Relaxed structures from a DFT study of an ordered monolayer of the alcohol C4H10O (R-OH → RO* + H*, R = butyl, H* on a surface anion) on bare wurtzite ZnO(10-10)

They can include metastable forms, forms that only their symmetry keeps from distorting, and reference structures, such as a clean host or a free molecule. Many lattices were held, and may come from another functional. Learned potentials proposed many of the starting structures, and made any amorphous part.

A slab (12 C, 30 H, 35 O and 32 Zn atoms), relaxed in rev-vdW-DF2 with the first 32 atoms held:
109
Lattice="12.9026 0 0 0 5.1962 0 0 0 36" pbc="T T F"
O 1.611 1.972 1
O 4.837 1.972 1
O 8.062 1.972 1
O 11.288 1.972 1
Zn 1.607 0.163 1.344
Zn 4.833 0.163 1.344
Zn 8.059 0.163 1.344
Zn 11.284 0.163 1.344
Zn 3.224 2.578 1.815
Zn 6.45 2.578 1.815
Zn 9.675 2.578 1.815
Zn 12.901 2.578 1.815
O 3.22 4.541 1.964
O 6.446 4.541 1.964
O 9.671 4.541 1.964
O 12.897 4.541 1.964
O 0.003 1.941 3.765
O 3.228 1.941 3.765
O 6.454 1.941 3.765
O 9.68 1.941 3.765
Zn -0.001 5.179 3.878
Zn 3.225 5.179 3.878
Zn 6.45 5.179 3.878
Zn 9.676 5.179 3.878
Zn 1.616 2.556 4.675
Zn 4.841 2.556 4.675
Zn 8.067 2.556 4.675
Zn 11.293 2.556 4.675
O 1.612 4.53 4.758
O 4.838 4.53 4.758
O 8.064 4.53 4.758
O 11.289 4.53 4.758
O 1.652 1.935 6.585
O 4.838 1.944 6.596
O 8.036 1.937 6.587
O 11.3 1.938 6.591
Zn 1.622 5.148 6.658
Zn 8.053 5.149 6.654
Zn 11.296 5.147 6.663
Zn 4.83 5.158 6.653
Zn 0.04 2.54 7.528
Zn 9.656 2.538 7.521
Zn 3.244 2.536 7.614
Zn 6.435 2.536 7.603
O 0.01 4.527 7.613
O 3.232 4.53 7.63
O 6.439 4.529 7.613
O 9.669 4.525 7.596
O 0.059 1.915 9.431
O 9.667 1.914 9.428
O 3.237 1.939 9.507
O 6.445 1.938 9.498
Zn 3.168 5.149 9.511
Zn 6.481 5.146 9.489
Zn 9.685 5.118 9.516
Zn 12.887 5.123 9.544
Zn 11.32 2.685 10.056
Zn 8.071 2.596 10.437
Zn 1.632 2.605 10.488
O 1.61 4.529 10.519
O 4.836 4.474 10.471
O 8.053 4.523 10.483
O 11.28 4.521 10.457
Zn 4.84 2.486 10.59
H 4.831 5.122 11.297
H 1.436 0.38 11.534
H 8.118 0.366 11.486
O 1.282 1.317 12.012
O 8.218 1.298 12.002
O 4.752 1.238 12.06
H 10.225 0.762 12.292
H 10.018 3.271 12.48
C 9.388 1.234 12.848
H 6.49 4.735 13.23
C 5.362 1.375 13.338
H 6.264 2.014 13.287
C 9.774 2.615 13.341
H 2.688 0.708 13.417
C 1.747 1.284 13.375
H 2.811 3.156 13.404
H 9.146 0.577 13.704
H 1.066 3.3 13.701
H 11.826 2.092 13.767
H 8.906 3.075 13.849
C 5.751 0.012 13.904
C 1.956 2.683 13.924
H 4.858 4.552 13.898
H 0.982 0.755 13.976
H 4.655 1.868 14.041
H 11.667 4.6 13.967
C 10.973 2.561 14.291
C 11.377 3.942 14.803
H 10.734 1.902 15.146
C 6.317 0.102 15.323
H 7.242 0.71 15.308
H 7.32 3.358 15.331
H 10.542 4.425 15.337
C 2.204 2.646 15.437
H 12.227 3.882 15.501
H 3.056 1.974 15.649
H 3.347 4.5 15.58
H 1.328 2.186 15.932
C 6.606 3.933 15.945
H 1.614 4.692 15.921
H 5.607 0.654 15.966
H 5.686 3.331 16.021
C 2.475 4.018 16.052
H 7.032 4.027 16.956
H 2.679 3.94 17.131

A slab (12 C, 30 H, 35 O and 32 Zn atoms), relaxed in rev-vdW-DF2 with the first 32 atoms held:
109
Lattice="-9.677 5.1962 0 -3.2257 -5.1962 0 0 0 36" pbc="T T F"
O -4.84 -3.225 1
O -11.292 1.971 1
O -8.066 1.971 1
O -4.84 1.972 1
Zn -11.295 0.163 1.344
Zn -8.07 0.163 1.344
Zn -4.844 0.163 1.344
Zn -1.618 0.163 1.344
Zn -6.453 -2.618 1.815
Zn -3.227 -2.618 1.815
Zn -9.678 2.578 1.815
Zn -6.453 2.578 1.815
O -9.682 -0.655 1.964
O -6.457 -0.655 1.964
O -3.231 -0.655 1.964
O -9.682 4.541 1.964
O -6.449 -3.256 3.765
O -3.223 -3.256 3.765
O -9.674 1.941 3.765
O -6.449 1.941 3.765
Zn -9.678 -0.017 3.878
Zn -6.452 -0.017 3.878
Zn -3.227 -0.017 3.878
Zn -9.678 5.179 3.878
Zn -4.836 -2.64 4.675
Zn -11.287 2.556 4.675
Zn -8.061 2.556 4.675
Zn -4.836 2.556 4.675
O -11.29 -0.666 4.758
O -8.065 -0.666 4.758
O -4.839 -0.666 4.758
O -1.613 -0.666 4.758
O -4.821 -3.267 6.579
O -11.292 1.939 6.6
O -8.087 1.94 6.591
O -4.845 1.946 6.587
Zn -1.609 -0.051 6.656
Zn -11.291 -0.043 6.656
Zn -8.073 -0.046 6.662
Zn -4.839 -0.039 6.656
Zn -6.428 -2.641 7.527
Zn -6.474 2.539 7.547
Zn -3.232 -2.67 7.599
O -9.685 -0.662 7.634
O -6.456 -0.656 7.606
O -3.219 -0.684 7.587
Zn -9.69 2.533 7.598
O -9.675 4.526 7.626
O -6.447 -3.307 9.395
O -3.227 -3.272 9.498
Zn -6.385 -0.085 9.541
Zn -3.321 -0.094 9.481
Zn -9.673 -0.037 9.533
O -6.474 1.922 9.452
O -9.679 1.962 9.512
Zn -9.623 5.142 9.504
Zn -8.05 -2.548 10.138
Zn -4.864 -2.65 10.517
O -11.28 -0.658 10.534
O -8.057 -0.672 10.474
O -4.831 -0.74 10.464
O -1.612 -0.678 10.464
Zn -11.313 2.558 10.474
Zn -8.054 2.609 10.473
H -1.733 0.011 11.266
H -7.866 0.355 11.503
H -11.227 0.364 11.567
H -4.011 1.623 11.912
O -5.155 -3.919 12.007
O -7.722 1.287 11.985
O -11.16 1.312 12.062
C -3.186 1.377 12.645
H -3.483 0.386 13.044
H -3.364 -2.095 13.096
H -3.094 -4.484 13.247
C -11.854 1.323 13.329
H -6.039 -1.822 13.362
C -8.105 1.225 13.367
H -9.2 3.072 13.375
H -8.456 -2.029 13.545
H -9.01 0.596 13.465
H -1.682 -1.787 13.592
C -2.546 -2.461 13.746
C -6.443 -2.776 13.754
H -7.475 3.245 13.754
H -7.284 0.735 13.925
C -8.363 2.609 13.929
H -11.184 0.866 14.081
C -7.855 -2.563 14.305
H -5.119 1.65 14.444
H -5.767 -3.103 14.565
H -4.377 -0.743 15.06
C -2.981 -2.41 15.214
H -3.769 -3.167 15.386
C -8.683 2.552 15.426
H -7.349 -0.834 15.542
H -2.719 -0.261 15.488
H -9.842 4.4 15.511
C -7.873 -1.8 15.629
C -3.49 -1.035 15.644
H -9.539 1.871 15.587
H -2.131 -2.709 15.855
H -11.356 -0.599 15.948
H -8.9 -1.594 15.972
H -7.83 2.096 15.962
C -8.997 3.919 16.03
H -7.365 -2.378 16.419
H -3.767 -1.024 16.71
H -9.258 3.839 17.096

A slab (12 C, 30 H, 35 O and 32 Zn atoms), relaxed in rev-vdW-DF2 with the first 32 atoms held:
109
Lattice="-9.677 5.1962 0 -3.2257 -5.1962 0 0 0 36" pbc="T T F"
O -4.84 -3.225 1
O -11.292 1.971 1
O -8.066 1.971 1
O -4.84 1.972 1
Zn -11.295 0.163 1.344
Zn -8.07 0.163 1.344
Zn -4.844 0.163 1.344
Zn -1.618 0.163 1.344
Zn -6.453 -2.618 1.815
Zn -3.227 -2.618 1.815
Zn -9.678 2.578 1.815
Zn -6.453 2.578 1.815
O -9.682 -0.655 1.964
O -6.457 -0.655 1.964
O -3.231 -0.655 1.964
O -9.682 4.541 1.964
O -6.449 -3.256 3.765
O -3.223 -3.256 3.765
O -9.674 1.941 3.765
O -6.449 1.941 3.765
Zn -9.678 -0.017 3.878
Zn -6.452 -0.017 3.878
Zn -3.227 -0.017 3.878
Zn -9.678 5.179 3.878
Zn -4.836 -2.64 4.675
Zn -11.287 2.556 4.675
Zn -8.061 2.556 4.675
Zn -4.836 2.556 4.675
O -11.29 -0.666 4.758
O -8.065 -0.666 4.758
O -4.839 -0.666 4.758
O -1.613 -0.666 4.758
O -4.84 -3.244 6.624
Zn -11.304 -0.012 6.638
Zn -8.041 -0.031 6.644
O -8.099 1.945 6.565
O -4.817 1.906 6.562
O -11.29 1.967 6.616
Zn -4.852 -0.08 6.668
Zn -1.624 -0.032 6.654
Zn -6.445 2.557 7.455
Zn -6.475 -2.717 7.645
Zn -3.229 -2.643 7.626
O -6.475 -0.728 7.6
O -3.219 -0.651 7.634
O -9.678 -0.646 7.586
Zn -9.671 2.556 7.604
O -9.676 4.545 7.618
O -6.495 1.853 9.25
Zn -9.676 0.011 9.421
O -3.188 -3.249 9.523
Zn -6.378 -0.114 9.489
Zn -0.023 -0.02 9.482
O -9.602 1.978 9.526
O -6.552 -3.291 9.567
Zn -3.309 -0.106 9.556
O -8.102 -0.779 10.447
O -11.277 -0.667 10.431
Zn -4.847 -2.651 10.548
O -4.871 -0.733 10.494
O -1.606 -0.709 10.494
Zn -5.01 2.312 10.492
Zn -7.945 2.516 10.453
Zn -11.26 2.504 10.61
H -11.156 -0.027 11.268
H -1.643 0.005 11.309
H -8.122 -0.43 11.362
O -6.541 2.076 11.801
O -4.882 -3.951 12.023
O -10.848 1.233 12.017
H -3.67 1.714 12.415
C -2.714 1.452 12.945
C -6.705 1.731 13.172
H -7.398 0.862 13.261
H -2.644 -2.007 13.351
H -5.296 -1.736 13.373
C -11.247 1.32 13.381
H -2.928 0.506 13.481
H -12.193 0.757 13.535
H -8.207 3.228 13.525
H -5.733 1.399 13.583
H -10.564 3.36 13.58
C -5.609 -2.637 13.94
C -1.767 -2.446 13.868
H -9.781 -1.446 13.886
H -10.466 0.833 14.003
C -7.254 2.897 13.982
H -7.606 -1.881 14.263
H -4.735 -2.956 14.536
C -6.772 -2.286 14.867
H -3.932 1.989 15.344
C -1.963 -2.381 15.385
H -3.256 -0.63 15.489
H -5.998 -0.348 15.498
H -8.222 1.754 15.543
C -7.477 2.568 15.459
H -1.521 -0.253 15.597
H -2.768 -3.081 15.68
H -8.863 4.21 15.844
C -6.389 -1.276 15.947
C -2.295 -0.981 15.897
H -6.541 2.171 15.894
H -10.724 2.444 15.88
H -10.4 -0.619 16.249
C -7.939 3.783 16.264
H -5.604 -1.682 16.607
H -7.252 -1.005 16.577
H -2.369 -0.958 16.996
H -8.134 3.524 17.317

A slab (12 C, 30 H, 35 O and 32 Zn atoms), relaxed in rev-vdW-DF2 with the first 32 atoms held:
109
Lattice="-6.4513 5.1962 0 -6.4513 -5.1962 0 0 0 36" pbc="T T F"
O -8.066 -3.225 1
O -4.84 -3.225 1
O -8.066 1.972 1
O -4.84 1.971 1
Zn -11.295 0.163 1.344
Zn -8.07 0.163 1.344
Zn -4.844 0.163 1.344
Zn -1.618 0.163 1.344
Zn -6.453 -2.618 1.815
Zn -9.678 2.578 1.815
Zn -6.453 2.578 1.815
Zn -3.227 2.578 1.815
O -9.682 -0.655 1.964
O -6.457 -0.655 1.964
O -3.231 -0.655 1.964
O -6.457 4.541 1.964
O -6.449 -3.255 3.765
O -9.674 1.941 3.765
O -6.449 1.941 3.765
O -3.223 1.941 3.765
Zn -9.678 -0.017 3.878
Zn -6.452 -0.017 3.878
Zn -3.227 -0.017 3.878
Zn -6.452 5.179 3.878
Zn -8.061 -2.64 4.675
Zn -4.836 -2.64 4.675
Zn -8.061 2.556 4.675
Zn -4.836 2.556 4.675
O -11.29 -0.666 4.758
O -8.065 -0.666 4.758
O -4.839 -0.666 4.758
O -1.613 -0.666 4.758
O -4.855 -3.258 6.581
O -8.062 -3.249 6.602
O -8.063 1.942 6.599
O -4.819 1.941 6.586
Zn -11.294 -0.043 6.654
Zn -8.065 -0.047 6.658
Zn -4.833 -0.04 6.653
Zn -1.61 -0.035 6.653
Zn -6.448 -2.648 7.595
O -9.687 -0.66 7.608
O -6.441 -0.657 7.606
O -3.223 -0.672 7.609
Zn -9.704 2.533 7.55
Zn -6.425 2.529 7.556
Zn -3.222 2.546 7.599
O -6.452 4.52 7.612
O -6.423 -3.258 9.477
Zn -9.621 -0.079 9.516
Zn -6.508 -0.085 9.515
Zn -3.197 -0.036 9.488
O -9.717 1.917 9.453
O -6.419 1.916 9.466
O -3.243 1.938 9.488
Zn -6.475 5.161 9.49
Zn -8.072 2.636 10.127
Zn -8.058 -2.575 10.441
O -11.301 -0.717 10.479
O -8.066 -0.673 10.474
O -4.826 -0.725 10.466
O -1.614 -0.692 10.462
Zn -4.858 -2.714 10.593
Zn -4.823 2.489 10.584
H -11.262 -0.035 11.292
H -4.831 -0.046 11.282
H -1.55 0.395 11.58
O -7.869 -3.86 11.973
O -11.141 1.24 12.075
O -4.881 1.231 12.064
H -6.938 0.888 12.297
H -9.07 1.589 12.258
H -6.503 3.343 12.723
C -9.949 1.225 12.85
C -6.054 1.228 12.882
H -9.707 0.173 13.108
H -2.854 -1.303 13.264
C -8.252 -3.74 13.36
H -8.235 -1.588 13.374
H -4.615 -1.388 13.367
H -2.9 1.386 13.431
C -6.331 2.584 13.517
H -6.66 -2.344 13.695
H -5.91 0.479 13.687
C -7.742 -2.423 13.911
C -3.687 -1.635 13.913
H -1.351 0.609 13.906
H -4.289 3.194 13.865
C -10.055 2.052 14.126
H -7.277 2.515 14.085
C -5.217 3.057 14.448
H -12.211 -0.039 14.451
H -4.487 -3.483 14.695
H -9.175 1.823 14.759
H -3.805 0.196 15.117
C -3.651 -0.885 15.244
H -5.007 2.256 15.182
C -5.569 4.35 15.176
C -7.991 -2.303 15.417
H -8.326 -0.153 15.48
H -9.044 -2.557 15.638
H -2.681 -1.03 15.751
H -6.637 -0.626 15.766
H -11.207 -0.517 15.843
H -6.477 4.223 15.791
H -7.379 -3.058 15.945
H -4.433 -1.26 15.925
C -7.684 -0.909 15.96
H -7.851 -0.851 17.047

A slab (8 C, 20 H, 26 O and 24 Zn atoms), relaxed in rev-vdW-DF2 with the first 24 atoms held:
78
Lattice="9.677 0 0 0 5.1962 0 0 0 36" pbc="T T F"
O 1.611 1.972 1
O 4.837 1.972 1
O 8.062 1.972 1
Zn 1.607 0.163 1.344
Zn 4.833 0.163 1.344
Zn 8.059 0.163 1.344
Zn 3.224 2.578 1.815
Zn 6.45 2.578 1.815
Zn 9.676 2.578 1.815
O 3.22 4.541 1.964
O 6.446 4.541 1.964
O 9.671 4.541 1.964
O 0.003 1.941 3.765
O 3.228 1.941 3.765
O 6.454 1.941 3.765
Zn -0.001 5.179 3.878
Zn 3.225 5.179 3.878
Zn 6.45 5.179 3.878
Zn 1.616 2.556 4.675
Zn 4.841 2.556 4.675
Zn 8.067 2.556 4.675
O 1.612 4.53 4.758
O 4.838 4.53 4.758
O 8.064 4.53 4.758
O 1.644 1.937 6.589
O 4.815 1.939 6.586
O 8.069 1.94 6.596
Zn 1.617 5.149 6.659
Zn 8.071 5.148 6.662
Zn 4.824 5.154 6.654
Zn 0.033 2.539 7.539
Zn 6.426 2.54 7.534
Zn 3.232 2.537 7.624
O 0.008 4.527 7.614
O 3.226 4.531 7.631
O 6.44 4.528 7.595
O 0.052 1.913 9.446
O 6.422 1.921 9.438
O 3.237 1.944 9.52
Zn 6.489 5.135 9.494
Zn 9.668 5.118 9.549
Zn 3.166 5.151 9.512
Zn 8.081 2.671 10.073
O 8.054 4.515 10.444
Zn 1.621 2.607 10.499
O 1.609 4.529 10.519
O 4.826 4.485 10.467
Zn 4.845 2.496 10.576
H 4.858 5.163 11.283
H 1.463 0.389 11.555
O 1.36 1.323 12.039
O 4.948 1.247 12.062
H 6.947 0.685 12.343
H 6.78 3.231 12.327
C 6.131 1.233 12.864
H 3.151 3.106 13.005
H 2.918 0.659 13.247
C 6.627 2.623 13.245
C 2.028 1.303 13.324
H 8.697 2.034 13.438
H 8.706 4.539 13.452
H 5.913 0.66 13.79
C 2.444 2.695 13.752
H 5.848 3.149 13.828
H 1.562 3.36 13.769
C 7.941 2.583 14.031
H 1.322 0.87 14.057
C 8.471 3.975 14.371
H 4.197 4.555 14.921
H 7.725 4.556 14.939
H 7.792 1.999 14.958
H 9.385 3.92 14.985
H 4.012 2.019 15.072
C 3.12 2.668 15.127
C 3.519 4.053 15.632
H 2.636 4.7 15.757
H 2.439 2.193 15.858
H 4.033 3.995 16.603

A slab (8 C, 20 H, 26 O and 24 Zn atoms), relaxed in rev-vdW-DF2 with the first 24 atoms held:
78
Lattice="9.677 0 0 0 5.1962 0 0 0 36" pbc="T T F"
O 1.611 1.972 1
O 4.837 1.972 1
O 8.062 1.972 1
Zn 1.607 0.163 1.344
Zn 4.833 0.163 1.344
Zn 8.059 0.163 1.344
Zn 3.224 2.578 1.815
Zn 6.45 2.578 1.815
Zn 9.676 2.578 1.815
O 3.22 4.541 1.964
O 6.446 4.541 1.964
O 9.671 4.541 1.964
O 0.003 1.941 3.765
O 3.228 1.941 3.765
O 6.454 1.941 3.765
Zn -0.001 5.179 3.878
Zn 3.225 5.179 3.878
Zn 6.45 5.179 3.878
Zn 1.616 2.556 4.675
Zn 4.841 2.556 4.675
Zn 8.067 2.556 4.675
O 1.612 4.53 4.758
O 4.838 4.53 4.758
O 8.064 4.53 4.758
O 1.585 1.941 6.586
O 4.849 1.94 6.593
O 8.09 1.937 6.595
Zn 4.851 5.149 6.659
Zn 8.068 5.148 6.659
Zn 1.595 5.156 6.651
Zn 3.206 2.545 7.52
Zn 0.004 2.539 7.623
Zn 6.48 2.537 7.555
O 0.001 4.533 7.637
O 3.215 4.531 7.583
O 6.461 4.526 7.617
O 3.189 1.927 9.414
O 0.004 1.948 9.525
O 6.486 1.913 9.464
Zn 3.274 5.142 9.475
Zn 9.615 5.153 9.517
Zn 6.433 5.115 9.551
Zn 4.833 2.656 10.126
O 4.82 4.512 10.441
Zn 8.059 2.607 10.505
O 1.608 4.493 10.463
O 8.057 4.529 10.52
Zn 1.617 2.499 10.553
H 1.708 5.141 11.275
H 7.916 0.384 11.55
O 1.874 1.29 12.048
O 7.829 1.315 12.049
H 3.922 1.792 12.136
H 3.634 4.567 12.594
C 3.076 1.43 12.788
H 9.529 3.183 13.029
H 9.507 0.706 13.131
C 8.574 1.272 13.291
C 3.519 0.111 13.406
H 5.613 0.615 13.463
H 2.955 2.208 13.572
C 8.902 2.667 13.783
H 7.969 3.25 13.885
H 5.484 3.351 13.927
H 7.948 0.743 14.034
H 2.725 4.944 14.086
C 4.845 0.226 14.159
C 5.305 4.083 14.733
H 4.75 0.969 14.972
H 0.933 2.096 14.973
H 0.775 4.642 15.032
C 9.646 2.617 15.121
H 6.238 4.184 15.311
H 4.542 3.656 15.406
C 0.214 3.997 15.726
H 9.07 2 15.835
H 8.938 4.504 15.952
H 0.788 3.93 16.663

A slab (8 C, 20 H, 26 O and 24 Zn atoms), relaxed in rev-vdW-DF2 with the first 24 atoms held:
78
Lattice="-6.4513 5.1962 0 -3.2257 -5.1962 0 0 0 36" pbc="T T F"
O -4.84 -3.225 1
O -8.066 1.972 1
O -4.84 1.972 1
Zn -8.07 0.163 1.344
Zn -4.844 0.163 1.344
Zn -1.618 0.163 1.344
Zn -3.227 -2.618 1.815
Zn -6.453 2.578 1.815
Zn -3.227 2.578 1.815
O -6.457 -0.655 1.964
O -3.231 -0.655 1.964
O -6.457 4.541 1.964
O -3.223 -3.256 3.765
O -6.449 1.941 3.765
O -3.223 1.941 3.765
Zn -6.452 -0.017 3.878
Zn -3.227 -0.017 3.878
Zn -6.452 5.179 3.878
Zn -4.836 -2.64 4.675
Zn -8.061 2.556 4.675
Zn -4.836 2.556 4.675
O -8.065 -0.666 4.758
O -4.839 -0.666 4.758
O -1.613 -0.666 4.758
O -4.833 -3.226 6.643
Zn -8.04 -0.017 6.641
Zn -1.625 -0.011 6.645
O -4.81 1.914 6.567
O -8.106 1.958 6.576
Zn -4.849 -0.072 6.663
Zn -6.443 2.566 7.453
Zn -3.217 -2.628 7.646
O -6.47 -0.708 7.599
O -3.216 -0.64 7.629
O -6.441 4.558 7.583
Zn -3.247 2.502 7.651
O -6.486 1.875 9.256
Zn -3.218 -5.167 9.416
Zn -6.354 -0.086 9.484
Zn -3.315 -0.069 9.541
O -3.157 -3.211 9.589
O -3.316 1.939 9.581
O -8.073 -0.721 10.441
O -1.583 -0.634 10.4
O -4.856 -0.72 10.499
Zn -5 2.388 10.474
Zn -7.928 2.557 10.458
Zn -4.857 -2.628 10.624
H -1.56 0.047 11.235
H -8.072 -0.374 11.358
O -6.49 2.198 11.807
O -1.608 1.232 12.062
H -3.701 1.113 12.241
H -2.584 -1.046 12.905
C -2.777 1.095 12.869
H -7.099 0.026 13.23
C -6.564 2.108 13.226
H -8.497 1.145 13.256
H -4.892 -0.532 13.635
C -2.764 -0.228 13.629
H -5.548 1.937 13.629
H -2.849 1.942 13.582
C -7.48 0.973 13.667
H -6.928 3.065 13.652
H -1.91 -0.23 14.332
C -4.068 -0.512 14.372
H -3.838 -2.677 14.456
C -4.033 -1.833 15.14
H -4.283 0.319 15.069
C -7.558 0.833 15.19
H -4.925 3.931 15.229
H -9.513 -0.124 15.282
C -8.484 -0.296 15.637
H -6.543 0.661 15.59
H -7.902 1.789 15.622
H -4.988 -2.029 15.654
H -3.24 -1.824 15.906
H -8.515 -0.386 16.734

A slab (4 C, 10 H, 17 O and 16 Zn atoms), relaxed in rev-vdW-DF2 with the first 16 atoms held:
47
Lattice="6.4513 0 0 0 5.1962 0 0 0 36" pbc="T T F"
O 1.611 1.972 1
O 4.837 1.972 1
Zn 1.607 0.163 1.344
Zn 4.833 0.163 1.344
Zn 3.224 2.578 1.815
Zn 6.45 2.578 1.815
O 3.22 4.541 1.964
O 6.446 4.541 1.964
O 0.003 1.941 3.765
O 3.228 1.941 3.765
Zn 3.225 5.179 3.878
Zn 6.45 5.179 3.878
Zn 1.616 2.556 4.675
Zn 4.841 2.556 4.675
O 1.612 4.53 4.758
O 4.838 4.53 4.758
O 1.607 1.945 6.606
O 4.841 1.934 6.579
Zn 4.845 5.149 6.653
Zn 1.614 5.153 6.662
Zn 3.246 2.542 7.558
Zn 6.426 2.544 7.572
O 3.237 4.531 7.605
O 6.449 4.532 7.618
O 3.265 1.931 9.461
O 6.396 1.932 9.49
Zn 0.044 5.144 9.527
Zn 3.216 5.143 9.511
Zn 1.61 2.68 10.105
O 1.63 4.532 10.435
O 4.857 4.493 10.492
Zn 4.835 2.522 10.631
H 4.857 0.027 11.318
O 4.774 1.213 12.068
H 2.826 0.484 12.295
H 2.953 3.102 12.259
C 3.565 1.109 12.841
H 0.893 1.762 12.831
H 0.795 4.293 12.976
C 2.923 2.454 13.163
C 1.462 2.314 13.607
H 3.808 0.575 13.78
H 3.517 2.992 13.925
C 0.779 3.654 13.875
H 6.178 3.509 14.168
H 1.411 1.676 14.508
H 1.283 4.204 14.687

A slab (4 C, 10 H, 17 O and 16 Zn atoms), relaxed in rev-vdW-DF2 with the first 16 atoms held:
47
Lattice="6.4513 0 0 0 5.1962 0 0 0 36" pbc="T T F"
O 1.611 1.972 1
O 4.837 1.972 1
Zn 1.607 0.163 1.344
Zn 4.833 0.163 1.344
Zn 3.224 2.578 1.815
Zn 6.45 2.578 1.815
O 3.22 4.541 1.964
O 6.446 4.541 1.964
O 0.003 1.941 3.765
O 3.228 1.941 3.765
Zn 3.225 5.179 3.878
Zn 6.45 5.179 3.878
Zn 1.616 2.556 4.675
Zn 4.841 2.556 4.675
O 1.612 4.53 4.758
O 4.838 4.53 4.758
O 1.618 1.932 6.577
O 4.838 1.939 6.602
Zn 1.617 5.148 6.655
Zn 4.836 5.146 6.665
Zn 0.022 2.541 7.553
Zn 3.208 2.541 7.562
O 0.011 4.529 7.614
O 3.217 4.529 7.627
O 0.056 1.923 9.454
O 3.187 1.921 9.467
Zn 3.267 5.139 9.54
Zn 6.42 5.142 9.52
Zn 4.851 2.641 10.127
O 4.848 4.493 10.427
O 1.612 4.495 10.516
Zn 1.627 2.511 10.603
H 1.591 5.114 11.353
O 1.589 1.311 12.073
H 5.485 0.474 12.285
C 5.335 0.78 13.334
H 4.903 1.802 13.318
C 1.253 1.74 13.395
H 0.838 2.77 13.368
H 3.409 4.952 13.385
H 2.172 1.781 14.015
H 4.766 3.991 14.023
C 4.34 5.008 13.972
C 0.234 0.815 14.05
H 0.659 4.988 14.089
H 4.082 0.113 15.002
H 0.099 1.136 15.101

A slab (4 C, 10 H, 17 O and 16 Zn atoms), relaxed in rev-vdW-DF2 with the first 16 atoms held:
47
Lattice="-3.2257 5.1962 0 -3.2257 -5.1962 0 0 0 36" pbc="T T F"
O -4.84 1.972 1
O -1.615 1.972 1
Zn -4.844 0.163 1.344
Zn -1.618 0.163 1.344
Zn -3.227 -2.618 1.815
Zn -3.227 2.578 1.815
O -3.231 -0.655 1.964
O -3.231 4.541 1.964
O -3.223 -3.255 3.765
O -3.223 1.941 3.765
Zn -3.227 -0.017 3.878
Zn -3.227 5.179 3.878
Zn -4.836 2.556 4.675
Zn -1.61 2.556 4.675
O -4.839 -0.666 4.758
O -1.613 -0.666 4.758
O -4.837 1.947 6.599
O -1.611 1.929 6.582
Zn -1.615 -0.057 6.665
Zn -4.839 -0.039 6.662
Zn -3.242 -2.643 7.548
O -3.228 -0.658 7.624
Zn -3.205 2.545 7.551
O -3.226 4.53 7.616
O -3.238 -3.263 9.46
Zn -6.408 -0.058 9.537
O -3.208 1.927 9.468
Zn -3.279 -0.064 9.559
Zn -1.61 -2.49 10.113
Zn -4.843 -2.564 10.454
O -4.85 -0.669 10.492
O -1.613 -0.635 10.473
H -1.586 0.419 11.534
O -1.585 1.341 12.04
H -2.861 -3.272 12.555
H -6.087 -0.524 12.587
C -3.727 -3.801 13.003
H -2.034 -0.913 13.373
C -0.074 0.007 13.453
H -3.573 2.411 13.61
H -4.09 -3.191 13.849
C -1.194 -0.823 14.085
H -5.7 0.134 14.179
C -3.936 2.978 14.485
H -1.594 -0.292 14.969
H -4.737 2.391 14.962
H -3.101 3.042 15.204

A slab (16 O and 16 Zn atoms), relaxed in rev-vdW-DF2 with the first 16 atoms held:
32
Lattice="6.4513 0 0 0 5.1962 0 0 0 36" pbc="T T F"
O 1.611 1.972 1
O 4.837 1.972 1
Zn 1.607 0.163 1.344
Zn 4.833 0.163 1.344
Zn 3.224 2.578 1.815
Zn 6.45 2.578 1.815
O 3.22 4.541 1.964
O 6.446 4.541 1.964
O 0.003 1.941 3.765
O 3.228 1.941 3.765
Zn 3.225 5.179 3.878
Zn 6.45 5.179 3.878
Zn 1.616 2.556 4.675
Zn 4.841 2.556 4.675
O 1.612 4.53 4.758
O 4.838 4.53 4.758
O 1.614 1.927 6.586
O 4.84 1.926 6.585
Zn 1.615 5.136 6.674
Zn 4.841 5.135 6.674
Zn 0 2.553 7.519
Zn 3.228 2.554 7.518
O 0.002 4.528 7.63
O 3.228 4.529 7.63
O 3.229 1.913 9.449
O 6.45 1.913 9.45
Zn 0.001 5.133 9.603
Zn 3.229 5.133 9.602
Zn 1.614 2.72 10.13
Zn 4.839 2.724 10.139
O 1.615 4.547 10.475
O 4.84 4.551 10.482
